Simulation summary

crystal & symmetry & case & functional & remark & result \\
\hline
monoclinic HfO$_2$ & - & point defect Ru$_{\mathrm{i}}$, charge +3, spin 1/2, about Ci symmetry, nucleus: O with 1 Ru at 1.98 Å and 3 Hf at 2.19 to 2.22 Å, 1.98 Å from the atom with the most spin, mean of 2 alike & HSE & - & ¹⁷O A-tensor eigenvalue of smallest magnitude 5.13 MHz; ¹⁷O HFC principal value A$_{ii}$ (second largest in magnitude) 6.85 MHz; ¹⁷O A-tensor eigenvalue of largest magnitude -27.4 MHz; core correction A$_{1c}$ to the ¹⁷O Fermi-contact hyperfine coupling 7.86 MHz \\
gaseous Ni(NH2)2 & - & name: diamidonickel & CCSD(T)//ωB97X-D3(BJ) & not checked against measurements; a structure keeps a stray imaginary mode & AEA 1.45 eV; vertical electron detachment energy of the anion 1.46 eV \\
short-circuited Al/BaTiO$_3$/Al heterostructure (tetragonal P4mm film, all layers (001)-oriented) & - & 16 cation planes thick, ending in TiO2 below and BaO above, fcc Al strained to fit the film, abrupt single-domain model, polarized away from the top interface, planes counted from the interface that the polarization points away from & r2SCAN+rVV10 & not checked against measurements; an electrode reconstructed & g(E$_F$) for cation layer 7 0.0045 per eV per cation; g(E$_F$) for cation layer 8 0.37 per eV per cation; g(E$_F$) for cation layer 9 0.0056 per eV per cation; g(E$_F$) for cation layer 10 0.50 per eV per cation; g(E$_F$) for cation layer 11 0.0078 per eV per cation; g(E$_F$) for cation layer 12 0.70 per eV per cation \\
cubic TiC & Fm$\bar{3}$m, cubic & H at a vacancy trap on the Ti sublattice, H coordinated to 5 Ti, host C in off-lattice positions & PBEsol on rescaled r2SCAN geometries & not checked against measurements; the lone vacancy reconstructs, with host C displaced off the lattice sites & binding energy of interstitial hydrogen to the vacancy excluding ZPE (positive for attraction) 1.69 eV; energy released when the vacancy captures an interstitial H atom (positive if exothermic, with r²SCAN zero-point correction) 1.83 eV \\
gas-phase reaction AlH2(OEt) → AlH2(OH) + C2H4 & - & - & r2SCAN-D4//PBE0-D3(BJ) & not checked against measurements & 298 K reaction enthalpy 58.4 kJ mol⁻¹ \\
hydroxylated α-Al$_2$O$_3$ (0001) facet with bridge-bonded OH at a surface concentration of 15.3/nm² & - & surface O atom (bonded to H and Al, and to Ti of the adsorbate; donating 2 H bonds to O; 0.2 Å above the adsorbate-free surface's top heavy atom) beside intact adsorbed TiF4, coverage = 0.73/nm2 & HSE06 ΔSCF on r2SCAN+rVV10 geometries & its lab check passed, but had no case like this & O 1s BE (vs. E$_{vac}$ of the adsorbate-free surface, one-point calibration to experiment) 536.59 eV; O 1s binding energy shift relative to the substrate peak 2.43 eV \\
CH$_3$OH* → CH$_3$O* + H* on Mo(111) & - & - & harmonic transition-state theory on optB88-vdW//rev-vdW-DF2 & the same calculation in rev-vdW-DF2 missed its lab check on barriers & log10 k$_f$(200 °C) in s⁻¹ 10.3; log10 k$_f$(300 °C) in s⁻¹ 10.8; log10 k$_f$(400 °C) in s⁻¹ 11.1; log₁₀(k_−1/s⁻¹), reverse step, per site with θ = 1 for each reacting adsorbate, T = 300 °C -0.2; log10 of the reactive uptake coefficient per gas-surface collision at T = 300 °C 0.0 \\
zinc-blende GaP & F-43m & interstitial Zn, charge +2, no free-carrier scattering, 1e20 defects/cm³ & PBEsol (partly with r2SCAN force constants) + T-matrix and Boltzmann transport & the same calculation in r2SCAN missed its lab check on dopants that give free carriers; the defect's scattering is probably a little low & κ$_{lat}$ at room temperature with boundary scattering (L = 20 nm) 5.88 W m-1 K-1; κ$_{lat}$ at room temperature with boundary scattering (L = 100 nm) 11.7 W m-1 K-1; κ$_{lat}$ at room temperature with boundary scattering (L = 1000 nm) 21.7 W m-1 K-1 \\
amorphous In-Ga-Zn oxide (In:Ga:Zn = 3:1:2) & - & O atom (bonded to 2 In and 1 Ga; 3.13 Å from the defect) at an O vacancy holding one H (charge +1; as H on metal; the missing O was bonded to 3 In; nearest metals In at 2.0 Å, In at 2.0 Å, In at 2.2 Å, Ga at 3.5 Å and Zn at 3.7 Å) & r²SCAN & such values missed their lab check; a learned potential made the glass & ¹⁷O quadrupole coupling C_Q (eQV_zz/h) 5.20 MHz; η$_Q$ 0.31 \\
a-InGaZnO$_4$ (cooling rate 3 K/ps) & - & random atom, defectless & HSE06 ΔSCF on r2SCAN geometries & not checked against measurements; a learned potential made the glass & average Zn 2p binding energy shift of the 4 Zn atoms coordinated by 5 O, with respect to the Zn average in the defect-free film -0.15 eV \\
the reaction Cu(dmap)2* → Cu(dmap)* + dmap* on Al-terminated θ-CuAl2(001) precovered with 1.1 dmap per nm² & - & 1.83 nm² cell, dmap: 1-dimethylamino-2-propoxide & harmonic transition-state theory on optB88-vdW//rev-vdW-DF2 & the same calculation in rev-vdW-DF2 missed its lab check on clean surfaces' barriers; the surface itself rearranges; may be too fast, as any rise to the separated fragments isn't counted & log10 k$_f$(200 °C) in s⁻¹ 10.3; log10 k$_f$(300 °C) in s⁻¹ 10.7; log10 k$_f$(400 °C) in s⁻¹ 11.0; base-10 logarithm of the reaction probability per incident gas molecule at 300 °C, if not blocked by the layer 0.0 \\
rutile MgF2 & P42/mnm & N on F's site & r²SCAN & - & QTAIM charge of the N atom with the defect in the +3 charge state 0.65 e; QTAIM charge of the N atom with the defect in the +2 charge state 0.06 e; QTAIM charge of the N atom with the defect in the +1 charge state -0.39 e; QTAIM charge of the N atom with the defect in the 0 charge state -0.86 e; QTAIM charge of the N atom with the defect in the -1 charge state -1.60 e; QTAIM charge of the N atom with the defect in the -2 charge state -2.33 e \\
the reaction Ti(NH3)Br3* → Ti(NH2)Br3* + H* on N/Ti-terminated TiN(100) & - & - & rev-vdW-DF2 & this method missed its lab check & reaction barrier measured from the adsorbed reactant 0.47 eV \\
Cl(ads) on bare Ag(111), atomic adsorption & - & adsorbate loading of 0.87 per nm² & RPBE & the same calculation in r2SCAN+rVV10 missed its lab check & adsorption energy (negative if bound) -2.73 eV; adsorption energy relative to ½ Cl$_2$ -1.44 eV \\
4H-SiC & - & migration of the chlorine interstitial, path: the lowest for long-range travel within one plane, charge +1 & GGA-PBEsol & not checked against measurements & activation barrier for hopping 1.83 eV; pressure derivative of the migration barrier, dE_m/dP 2.1 Å³; dE_m/dε for in-plane biaxial strain, (001) plane (ε > 0 in tension) -313 meV/%; smallest signed change in migration barrier per unit tensile strain over all orientations, uniaxial stress along [100] -182 meV/%; maximum strain derivative of the migration barrier over orientations, uniaxial stress along [100] (tensile strain positive) -4 meV/% \\
the reaction Al(N(CH3)2)3I* → Al(N(CH3)2)2I* + N(CH3)2* on Al/Sc-terminated Al3Sc(111) & - & - & harmonic transition-state theory on RPBE//rev-vdW-DF2 & - & log10 k$_f$(200 °C) in s⁻¹ 7.1; log10 k$_f$(300 °C) in s⁻¹ 8.3; log10 k$_f$(400 °C) in s⁻¹ 9.1; log₁₀(k_−1/s⁻¹), reverse step, per site with θ = 1 for each reacting adsorbate, T = 300 °C 3.1 \\